First-principles data

When tetragonal Ag₂CdSe₄Si in I-42m is calculated with r2SCAN, the lowest optical phonon at the zone centre (negative if imaginary) is 27.13 cm⁻¹.

When C6Al2Cl10N2S4 in P-1 (-1% uniaxial strain along [001]) is calculated with DD-r²SCANH, the calculated smallest direct gap is 2.504 eV.

When tetragonal Mn-Ni-In compound MnNi₂In₃ in P4/mmm (6 GPa) is calculated with PET-OMat-S (machine-learned potential), the volume is 15.0 Å³ per atom.

We ran GW (G0W0 from PBE) on Cs3Cl2Br in P-3m1 and found that its calculated smallest direct gap is 7.189 eV.

We ran HSE06 on orthorhombic thallium nickel selenide (Tl₂Ni₃Se₄) in Fmmm (strained +3.6% in shear between [010] and [100]) and found that its calculated smallest direct gap is 1.077 eV, its energy relative to the unstrained cell is 0.922 meV/atom and its shear stress is 0.369 GPa.

When cubic Xe in Fm-3m is calculated with HSE06+D3, the volume is 71.9 Å³ per atom.

When MgY2Ni4Si3 in P-4m2 is calculated with PET-OMat-S (machine-learned potential), the formation energy is -0.70 eV per atom.

When cubic Zr-In-Sn-Bi compound Zr₁₂In₂SnBi in Fm-3 is calculated with PET-MAD-S 1.6 (machine-learned potential), the formation energy is -0.34 eV per atom.

When FeSi-type RuSi in P213 (+1.5% biaxial strain in the (111) plane) is calculated with MACE-MPA-0 (machine-learned potential), the volume is 13.5 Å³ per atom.

When FeNi5 in Cmmm (+1.5% uniaxial strain along [001]) is calculated with PBEsol, the density of states within about 0.2 eV of the Fermi level is 0.968 states/eV per atom, the spin polarisation near the Fermi level is -66.83 %, the largest spin moment on one atom is 2.771 μB, the energy relative to the unstrained cell is 1.336 meV/atom and the uniaxial stress, positive in tension is 2.783 GPa.

We ran HSE06 on monoclinic Ag₂Ba₂InS₂Se₄Y in C2/m and found that its lattice constant a is 13.87 Å, its lattice constant b is 4.199 Å, its lattice constant c is 10.59 Å, its density is 5.783 g/cm³, its mean distance to the nearest neighbour is 2.716 Å and its β of the conventional cell is 90.63 °.

We ran SevenNet-0 (machine-learned potential) on monoclinic Ir-Pt-Ag compound Ir₃Pt₂Ag in Cm and found that its volume is 15.5 Å³ per atom.